Simulation summary

r2SCAN ΔSCF on r2SCAN+rVV10 geometries predicts that a Br atom (bonded to Ta of the surface; accepting an H bond from O) of reacted HBr (split into Br (on Ta) and H (on O)) on a-Ta2O5 (4.7 OH/nm²) (adsorbed at a surface density of 0.79 × 10¹⁴ per cm²) (remark: not checked against measurements; one small patch, and a learned potential made the glass; the surface is metastable, as it has a lower form; other products may be lower) has a ΔBE(Br 3d5/2) vs. Br bonded to H in HBr(g) of -4.22 eV, an initial-state contribution to the Br 3d5/2 core-level shift relative to Br bonded to H in gas-phase HBr of -1.87 eV and a screening contribution to the Br 3d5/2 binding energy shift with respect to Br bound to H in gaseous HBr of -2.35 eV.
PBEsol ΔSCF on r2SCAN+rVV10 geometries predicts that a Br atom (bonded to 2 Hf of the surface) of reacted SiBr4 (split into Br3Si (on Hf and O) and Br (on Hf)) on bare monoclinic HfO2(-111) (coverage 0.76 per nm²) (remark: not checked against measurements; other products may be lower) has a ΔBE(Br 3d5/2) vs. Br bonded to Si in SiBr4(g) of -2.90 eV.
PBEsol ΔSCF on r2SCAN+rVV10 geometries predicts that a Br atom (bonded to 3 Cu of the surface; one of 3 alike) of reacted SbBr3 (split into Sb (on Cu) and 3 × Br (on Cu)) on adsorbate-free Cu (111) facet (adsorbed at a surface density of 1.14 × 10¹⁴ per cm²) (remark: not checked against measurements; other products may be lower) has a Br 3d5/2 binding energy shift relative to Br bonded to Sb in gas-phase SbBr3 (work function of the adsorbate-free surface added) of -2.19 eV.
r2SCAN ΔSCF on r2SCAN+rVV10 geometries gives a Br atom (bonded to Si of the surface) of reacted HBr (split into Br (on Si) and H (on N)) on adsorbate-free β-Si3N4(10-10) (adsorbed at a surface density of 0.76 × 10¹⁴ per cm²) (remark: not checked against measurements; other products may be lower) a ΔBE(Br 3d5/2) vs. Br bonded to H in HBr(g) of -1.83 eV, an initial-state contribution to the Br 3d5/2 core-level shift relative to Br bonded to H in gas-phase HBr of 0.14 eV and a screening contribution to the Br 3d5/2 binding energy shift with respect to Br bound to H in gaseous HBr of -1.97 eV.
PBEsol ΔSCF on r2SCAN+rVV10 geometries predicts that a Br atom (bonded to Ti, and to Si and Co of the surface; one of 2 alike) of intact adsorbed TiBr4 on (111)-oriented CoSi2 with a bare surface ending in the atomic planes Si, Co, Si (adsorbed at a surface density of 0.91 × 10¹⁴ per cm²) (remark: not checked against measurements; partly dissociated, with a bond stretched by over 18%; at best metastable, as a reacted form is lower) has a Br 3d5/2 binding energy shift relative to Br bonded to Ti in gas-phase TiBr4 (work function of the adsorbate-free surface added) of -1.60 eV.
HSE06 ΔSCF on r2SCAN+rVV10 geometries predicts that a Br atom (bonded to 2 Zn of the surface) of reacted HBr (split into Br (on Zn) and H (on O)) on unfunctionalized (10-10) face of ZnO in the wurtzite structure (adsorbed at a surface density of 0.75 × 10¹⁴ per cm²) (remark: not checked against measurements; other products may be lower) has a ΔBE(Br 3d5/2) vs. Br bonded to H in HBr(g) of -3.21 eV.